{"formula": "gas-phase dissociative ionization e⁻ + TaMeCl → TaCl⁺ + CH3 + 2 e⁻", "xc": "r²SCAN-D4//ωB97X-D3(BJ)", "remark": "not checked against measurements; a ground state's spin is unsure", "E_th (thermochemical, 0 K) [eV]": 10.36}
{"formula": "A-lanthanum oxide", "case": "substitutional Ta impurity at the La site", "xc": "hybrid DFT (HSE06)", "closest tantalum–oxygen distance, charge state +2 [angstrom]": 2.02, "Ta off-site displacement, q = +2 [angstrom]": 0.23, "closest tantalum–oxygen distance, charge state 0 [angstrom]": 1.94, "Ta off-site displacement, q = 0 [angstrom]": 0.86, "closest tantalum–oxygen distance, charge state -2 [angstrom]": 1.93, "Ta off-site displacement, q = -2 [angstrom]": 0.47}
{"formula": "aqueous conversion of [Hf(C4H3O6)(OH)2(H2O)]⁻ (distorted octahedral, singlet, ligand bound by 1 alcohol O and 2 carboxyl O, protonated at alcohol O) to [Hf(C4H4O6)(OH)3]⁻ (octahedral, singlet, ligand bound by 1 alcohol OH and 2 carboxyl O, protonated at alcohol O and coordinated alcohol O)", "case": "balanced by liquid water; ligand, in any protonation state: L-tartrate", "xc": "r²SCAN-D4/SMD//B3LYP-D4 with no outer waters", "remark": "not checked against measurements", "standard Gibbs free energy change at 25 °C [kJ/mol]": 5.4}
{"formula": "lithium niobate (LiNbO₃)", "sg": "R3c", "case": "LiNbO3-type structure, in uniaxial strain normal to (0001), lateral lattice held", "xc": "DFT (r2SCAN)", "remark": "past the first instability in r2SCAN; on a coarse k-mesh that may miss the band edges", "E_g at σ_max(r2SCAN) [eV]": 4.12}
{"formula": "silicon carbide (SiC)", "sg": "F4̄3m", "case": "recoiling C atom, bonded to 4 Si, 184-atom cell at 0 K, kicked along [-0.08 -1 -0.75], 33° from pointing at a bonded neighbour, on a line that passes 0.5 Å from the C atom 3.0 Å ahead", "xc": "r²SCAN molecular dynamics", "largest single-atom E_kin excluding the struck atom, following a recoil of 29.7 eV [eV]": 4.7, "largest single-atom E_kin excluding the struck atom, following a recoil of 32.6 eV [eV]": 5.0, "largest single-atom E_kin excluding the struck atom, following a recoil of 35.7 eV [eV]": 5.7}
{"formula": "NH₃ on Al/Ni-terminated NiAl(110)", "xc": "detailed balance with unit sticking on RPBE//rev-vdW-DF2", "remark": "the same calculation in rev-vdW-DF2 missed its lab check on binding energies", "log10 of the desorption rate constant in s⁻¹ at 200 °C": 10.9, "log10 of the desorption rate constant in s⁻¹ at 300 °C": 11.6, "log10 of the desorption rate constant in s⁻¹ at 400 °C": 12.0}
{"formula": "CH₃O on Mo(110) at an initial Cp coverage of 2.3 nm⁻²", "case": "1.75 nm² cell", "xc": "rev-vdW-DF2", "remark": "this method missed its lab check on clean surfaces", "ΔE_f (vs. CH₄(g), H₂O(g), H₂(g)) [eV]": -0.40}
{"formula": "SiMe3Cl adsorbed on α-cristobalite SiO2(101) with 4.9 F per nm²", "case": "coverage 0.61 per nm², intact", "xc": "CCSD(T)-corrected RPA+rSE//r²SCAN+rVV10", "remark": "not checked against measurements", "adsorbate binding energy E_b (more negative = stronger binding) [eV]": -0.37}
{"formula": "β-silicon nitride", "sg": "P6₃/m", "case": "substitutional Ag impurity at the Si site, net spin 1 μB at charge -2 and 0 μB at charge -3", "xc": "HISS", "remark": "such values missed their lab check", "luminescence band width at 0 K for capture of an electron by the defect with charge -2 [eV]": 0.53, "PL FWHM (0 K, hole capture, initial charge -3) [eV]": 0.53}
{"formula": "amorphous HfO2 with 6.7 OH per nm²", "case": "reaction C5H13O3Si* + H* → C5H14O3Si at a full inhibitor layer of trimethoxy(propyl)silane (bound by Si(nPr)(OMe)3 + H* → SiC5H13O2* + CH4O; 2.5 per nm²), 1.19 nm² cell", "xc": "r²SCAN+rVV10", "remark": "this method missed its lab check on layers' densities and losses; a higher saddle may lie on the way; one patch of a glass that a learned potential made", "activation energy barrier [eV]": 1.17}
{"formula": "Cu", "sg": "Fm-3m", "case": "free-standing 3.92 nm thick (111) film, 19 atomic layers, 300 K, current along [10-1]", "xc": "PBEsol on rescaled r²SCAN geometries", "remark": "not checked against measurements", "conductance per unit width in the ballistic limit [G₀/nm]": 59.0, "ballistic conductance per unit cross-sectional area [×10¹⁵ S/m²]": 1.17, "ballistic conductance per area normalized to the bulk value": 0.989, "σ/σ_bulk in the constant relaxation time approximation with τ = τ_bulk": 0.931}
{"formula": "gaseous V(O)Me", "case": "name: methyloxovanadium", "xc": "binary-encounter-Bethe (BEB) theory on Hartree-Fock orbitals with an ωB97M-V threshold", "remark": "not checked against measurements; Hartree-Fock's electronic state may differ from DFT's", "total electron impact ionisation cross-section at 10 eV [Å²]": 0.186, "total electron impact ionisation cross-section at 12 eV [Å²]": 0.495, "total electron impact ionisation cross-section at 15 eV [Å²]": 1.41, "total electron impact ionisation cross-section at 20 eV [Å²]": 3.31, "total electron impact ionisation cross-section at 30 eV [Å²]": 5.76, "total electron impact ionisation cross-section at 50 eV [Å²]": 7.78}
{"formula": "1T-HfSe₂ monolayer, free-standing, with one top-side Se point vacancy and one Fe atom", "case": "where it lands from above, in a periodic sheet of 47 atoms", "xc": "HSE06+rVV10 on r²SCAN+rVV10 geometries", "HOMO energy relative to the vacuum level on the atom's side [eV]": -5.02, "lowest unoccupied level relative to vacuum on the atom side [eV]": -4.66}
{"formula": "PO(a) → O(a) + P(a) dissociation step on the Ru(101̄5) facet", "xc": "r²SCAN+rVV10//rev-vdW-DF2", "remark": "not checked against measurements", "ΔE_r (each adsorbed species calculated separately) [eV]": -0.98}
{"formula": "a shorted capacitor of polar (Pca21) HfO2 (001) between Ir(111) electrodes", "case": "8 cation planes thick, fcc Ir strained to fit the film, abrupt single-domain model, polarization counted from cubic fluorite, at the interface that the polarization points toward", "xc": "r²SCAN+rVV10", "remark": "not checked against measurements; the electrode is strained by up to 6.4%", "O(film)–Ir(electrode) contacts per unit interface area [per nm²]": 7.6, "shortest contact distance between film O and electrode Ir atoms [angstrom]": 2.12, "interatomic distance averaged over O(film)···Ir(electrode) contacts [angstrom]": 2.13, "Hf(film)–Ir(electrode) contacts per unit interface area [per nm²]": 30.6, "shortest contact distance between film Hf and electrode Ir atoms [angstrom]": 2.79, "interatomic distance averaged over Hf(film)···Ir(electrode) contacts [angstrom]": 3.10}
{"formula": "gallium nitride (GaN)", "case": "substitutional Pb impurity at the Ga site, in its lowest form at each charge", "xc": "DD-r²SCAN", "remark": "not checked against measurements", "relaxation volume (charge state +1, electron reservoir at the VBM) [Å3]": 10.0, "relaxation volume in charge state +1 with the Fermi level at the conduction band minimum [Å3]": 16.0, "linear strain dependence of the formation energy under in-plane biaxial tension on (001), defect charge +1, Fermi level pinned at the valence band edge [meV/%]": -227, "rate of change of formation energy with axial tensile strain, stress applied along [100] only, charge +1, electron chemical potential at the valence band maximum [meV/%]": -76}